First-principles data

Task: estimate the GGA-PBEsol result for perovskite SrHfO3:La,Li (1 La_Sr + 1 Li_Sr per 8 f.u.) (Pm-symmetry configuration, lowest in energy of those found, stress σ = 0, pseudocubic directions with c ≥ b ≥ a) (remark: not checked against measurements; includes local shifts around the defects).
Answer: mean polar displacement of Hf along a 0.027 Å, mean polar displacement of Hf along b 0.000 Å, mean polar displacement of Hf along c 0.043 Å and ionic polarization from formal charges 11.7 μC/cm²